| crystal | case | method | remark | result |
|---|---|---|---|---|
| clean W(110) | H2O adsorbed on a full inhibitor layer of HCOOH (bound by HCOOH → CHO2* + ½ H2; 7.4 per nm²), supercell area of 1.48 nm² | transition-state theory on rev-vdW-DF2//r²SCAN+rVV10 | r2SCAN+rVV10 missed its lab check on layers' densities and losses | Arrhenius activation energy of molecular desorption (250 °C) 0.42 eV; log10 of the rate constant of molecular desorption in s⁻¹ (150 °C) 10.5; log10 of the rate constant of molecular desorption in s⁻¹ (250 °C) 11.5; log10 of the rate constant of molecular desorption in s⁻¹ (350 °C) 12.2; log10 of the rate constant of molecular desorption in s⁻¹ (450 °C) 12.6 |
| hydroxylated rutile SnO2(110), with 4.7 terminal OH and 4.7 bridging OH per nm² | tetrakis(dimethylamido)hafnium adsorbed, supercell area of 1.29 nm² | transition-state theory on r²SCAN+rVV10 | not checked against measurements; a lower, reacted state exists; an electron probably moves on adsorption; sensitive to the slab's thickness | Arrhenius activation energy of molecular desorption (250 °C) 1.14 eV; log10 of the prefactor of molecular desorption in s⁻¹ (250 °C) 20.8; log10 of the rate constant of molecular desorption in s⁻¹ (150 °C) 7.3; log10 of the rate constant of molecular desorption in s⁻¹ (250 °C) 9.9; log10 of the rate constant of molecular desorption in s⁻¹ (350 °C) 11.6; log10 of the rate constant of molecular desorption in s⁻¹ (450 °C) 12.8 |
| amorphous SiO2 with 4.1 OH/nm² | hydridodimethylaluminium adsorbed, supercell area of 1.45 nm² | transition-state theory on optB88-vdW//r²SCAN+rVV10 | not checked against measurements; one patch of a glass that a learned potential made; the slab has a lower form | Arrhenius activation energy of molecular desorption (250 °C) 1.21 eV; log10 of the rate constant of molecular desorption in s⁻¹ (150 °C) 3.8; log10 of the rate constant of molecular desorption in s⁻¹ (250 °C) 6.5; log10 of the rate constant of molecular desorption in s⁻¹ (350 °C) 8.4; log10 of the rate constant of molecular desorption in s⁻¹ (450 °C) 9.7 |
| native oxide of molybdenum, modeled as amorphous MoO3 with 4.1 OH per nm² | (1-ethyl-1,4-cyclohexadiene)(ethylbenzene)ruthenium adsorbed, supercell area of 1.46 nm² | transition-state theory on optB88-vdW//r²SCAN+rVV10 | not checked against measurements; one patch of a glass that a learned potential made | Arrhenius activation energy of molecular desorption (250 °C) 2.18 eV; log10 of the rate constant of molecular desorption in s⁻¹ (150 °C) -7.1; log10 of the rate constant of molecular desorption in s⁻¹ (250 °C) -2.1; log10 of the rate constant of molecular desorption in s⁻¹ (350 °C) 1.3; log10 of the rate constant of molecular desorption in s⁻¹ (450 °C) 3.7 |